Simulation summary

formula	system	functional	remark	result
gaseous SiH2(NH2)	name: amidodihydridosilicon	CCSD(T)//ωB97X-D3(BJ)	not checked against measurements	vertical IE 7.54 eV; adiabatic ionization potential 6.66 eV; vertical electron affinity 0.25 eV; adiabatic electron affinity (AEA) 0.99 eV; VDE of the anion 1.71 eV
gaseous Ir(OH)3	name: trihydroxoiridium	ωB97M-V//ωB97X-D3(BJ)	not checked against measurements	vertical IE 8.92 eV; adiabatic ionization potential 8.71 eV; vertical electron affinity 0.37 eV; adiabatic electron affinity (AEA) 1.43 eV
gaseous TaF4Cl	name: chlorotetrafluorotantalum	PBE0-D3(BJ)//ωB97X-D3(BJ)	not checked against measurements	vertical IE 12.87 eV; adiabatic ionization potential 11.29 eV; vertical electron affinity 0.88 eV; adiabatic electron affinity (AEA) 1.40 eV; VDE of the anion 2.15 eV
gaseous HOCl	name: hypochlorous acid	PBE0-D3(BJ)//ωB97X-D3(BJ)	not checked against measurements	vertical IE 11.11 eV; adiabatic ionization potential 10.88 eV; EA_ad (anion is a loosely bound fragment complex) 2.01 eV; E(neutral) − E(anion) at the optimised anion geometry (weakly bound fragments) 4.38 eV
gaseous Ni(CO)(PH3)	name: carbonyl(phosphine)nickel	PBE0-D3(BJ)//ωB97X-D3(BJ)	not checked against measurements; the double hybrid and the other functionals disagree	vertical IE 6.75 eV; adiabatic ionization potential 6.59 eV
gaseous IrCp(OH2)	name: aqua(cyclopentadienyl)iridium	ωB97M-V//ωB97X-D3(BJ)	not checked against measurements; a ground state's spin is unsure	vertical IE 5.91 eV; adiabatic ionization potential 5.68 eV; EA_ad (anion is a loosely bound fragment complex) 0.64 eV
gaseous Nb(OEt)4	name: tetraethoxoniobium	r²SCAN-D4//ωB97X-D3(BJ)	not checked against measurements	vertical IE 5.73 eV; adiabatic ionization potential 4.67 eV; adiabatic electron affinity (AEA) 0.46 eV; VDE of the anion 0.79 eV
gaseous Si(NMe2)3	name: tris(dimethylamido)silicon	PBE0-D3(BJ)//ωB97X-D3(BJ)	not checked against measurements	vertical IE 6.09 eV; adiabatic ionization potential 4.98 eV; vertical electron affinity -0.04 eV; adiabatic electron affinity (AEA) 0.90 eV; VDE of the anion 1.64 eV
gaseous nBu	name: butyl radical	CCSD(T)//ωB97X-D3(BJ)	not checked against measurements	vertical IE 8.32 eV; ionization energy (adiabatic, cation rearranged) 7.13 eV
gaseous Mg(OH)(OiPr)	name: hydroxo(isopropoxo)magnesium	r²SCAN-D4//ωB97X-D3(BJ)	not checked against measurements	vertical IE 8.82 eV; adiabatic ionization potential 8.59 eV; adiabatic electron affinity (AEA) 0.52 eV; VDE of the anion 1.27 eV
gaseous SiCl3(NHMe)	name: trichloro(methylamino)silane	ωB97M-V//ωB97X-D3(BJ)	not checked against measurements	vertical IE 9.81 eV; adiabatic ionization potential 9.16 eV; adiabatic electron affinity (AEA) 0.26 eV; VDE of the anion 2.44 eV
gaseous MoMeCl4	name: tetrachloro(methyl)molybdenum	ωB97M-V//ωB97X-D3(BJ)	not checked against measurements	vertical IE 9.08 eV; ionization energy (adiabatic, cation rearranged) 7.97 eV; vertical electron affinity 3.38 eV; adiabatic electron affinity (AEA) 3.88 eV; VDE of the anion 4.06 eV
gaseous Mn(CO)3	name: tricarbonylmanganese	B2GP-PLYP-D3(BJ)//ωB97X-D3(BJ)	not checked against measurements; spin-contaminated	vertical IE 6.84 eV; vertical electron affinity 1.08 eV
gaseous WBr3	name: tungsten tribromide	B2GP-PLYP-D3(BJ)//ωB97X-D3(BJ)	not checked against measurements	vertical IE 7.97 eV; vertical electron affinity 1.55 eV; adiabatic electron affinity (AEA) 1.95 eV; VDE of the anion 2.55 eV
gaseous In(CH2tBu)Cl2	name: dichloro(neopentyl)indium	r²SCAN-D4//ωB97X-D3(BJ)	not checked against measurements	vertical IE 9.49 eV; vertical electron affinity 0.27 eV; adiabatic electron affinity (AEA) 1.68 eV; VDE of the anion 2.56 eV
gaseous AlMe3(OMe2)	name: (dimethyl ether)trimethylaluminium	CCSD(T)//ωB97X-D3(BJ)	not checked against measurements	vertical IE 9.05 eV; adiabatic ionization potential 7.89 eV; EA_ad (anion is a loosely bound fragment complex) 0.67 eV; E(neutral) − E(anion) at the optimised anion geometry (weakly bound fragments) 4.30 eV
gaseous ZnMe(nPr)	name: methyl(propyl)zinc	CCSD(T)//ωB97X-D3(BJ)	-	vertical IE 8.98 eV
gaseous SiMe2F2	name: difluorodimethylsilane	PBE0-D3(BJ)//ωB97X-D3(BJ)	not checked against measurements	vertical IE 11.14 eV; adiabatic ionization potential 10.41 eV
gaseous BCl(NEt2)	name: chloro(diethylamido)boron	PBE0-D3(BJ)//ωB97X-D3(BJ)	not checked against measurements	vertical IE 7.78 eV; adiabatic ionization potential 6.17 eV; vertical electron affinity -0.03 eV; adiabatic electron affinity (AEA) 0.40 eV; VDE of the anion 0.99 eV
gaseous AlBr3(NCMe)	name: (acetonitrile)tribromoaluminium	CCSD(T)//ωB97X-D3(BJ)	not checked against measurements	vertical IE 9.84 eV; adiabatic ionization potential 9.26 eV; vertical electron affinity 0.32 eV; adiabatic electron affinity (AEA) 1.30 eV; VDE of the anion 2.80 eV
gaseous Zn(Me-amd)	name: (N,N'-dimethylacetamidinato)zinc	PBE0-D3(BJ)//ωB97X-D3(BJ)	not checked against measurements	vertical IE 6.78 eV; adiabatic ionization potential 6.56 eV; vertical electron affinity 0.52 eV; AEA with rearrangement upon electron attachment 1.28 eV; VDE (rearranged anion) 2.34 eV
gaseous SnMe3I	name: iodotrimethyltin	CCSD(T)//ωB97X-D3(BJ)	not checked against measurements	vertical IE 8.99 eV; adiabatic ionization potential 8.65 eV; adiabatic electron affinity (AEA) 0.50 eV
gaseous RhBr4	name: rhodium tetrabromide	PBE0-D3(BJ)//ωB97X-D3(BJ)	not checked against measurements	vertical IE 9.38 eV; adiabatic ionization potential 9.10 eV; vertical electron affinity 3.80 eV
gaseous MoF2	name: molybdenum difluoride	r²SCAN-D4//ωB97X-D3(BJ)	not checked against measurements	vertical IE 9.04 eV; adiabatic ionization potential 8.89 eV; vertical electron affinity 0.75 eV
gaseous TiCl4(NMe3)	name: tetrachloro(trimethylamine)titanium	r²SCAN-D4//ωB97X-D3(BJ)	not checked against measurements	vertical IE 9.78 eV; ionization energy (adiabatic, cation in loosely held pieces) 7.85 eV; vertical electron affinity 1.69 eV; adiabatic electron affinity (AEA) 2.21 eV; VDE of the anion 2.48 eV
gaseous WHCl2	name: dichlorohydridotungsten	CCSD(T)//ωB97X-D3(BJ)	not checked against measurements	vertical IE 8.36 eV; adiabatic ionization potential 8.11 eV; vertical electron affinity 1.42 eV; adiabatic electron affinity (AEA) 1.81 eV; VDE of the anion 2.23 eV
gaseous InMe(CF3)	name: methyl(trifluoromethyl)indium	r²SCAN-D4//ωB97X-D3(BJ)	not checked against measurements	vertical IE 7.81 eV; adiabatic ionization potential 6.80 eV; vertical electron affinity 1.40 eV; adiabatic electron affinity (AEA) 1.96 eV; VDE of the anion 2.23 eV
gaseous SnMe(NH2)	name: amido(methyl)tin	PBE0-D3(BJ)//ωB97X-D3(BJ)	not checked against measurements	vertical IE 8.20 eV; adiabatic ionization potential 7.91 eV; vertical electron affinity 0.16 eV; adiabatic electron affinity (AEA) 0.38 eV; VDE of the anion 0.55 eV
gaseous Ir(hfac)	name: (hexafluoroacetylacetonato)iridium	PBE0-D3(BJ)//ωB97X-D3(BJ)	not checked against measurements	vertical IE 7.94 eV; adiabatic ionization potential 7.88 eV; vertical electron affinity 1.46 eV; adiabatic electron affinity (AEA) 1.79 eV; VDE of the anion 2.15 eV
gaseous GeH3(tBu)	name: (tert-butyl)germane	ωB97M-V//ωB97X-D3(BJ)	not checked against measurements	vertical IE 9.69 eV; adiabatic ionization potential 8.67 eV
gaseous Sn(OH)(Me-amd)	name: (N,N'-dimethylacetamidinato)(hydroxo)tin	ωB97M-V//ωB97X-D3(BJ)	not checked against measurements	vertical IE 7.93 eV; adiabatic ionization potential 7.43 eV; AEA with rearrangement upon electron attachment 0.21 eV; VDE (rearranged anion) 1.30 eV
gaseous BFCl	name: chlorofluoroboron	B2GP-PLYP-D3(BJ)//ωB97X-D3(BJ)	not checked against measurements	vertical IE 9.49 eV; vertical electron affinity 0.66 eV; adiabatic electron affinity (AEA) 1.25 eV; VDE of the anion 2.22 eV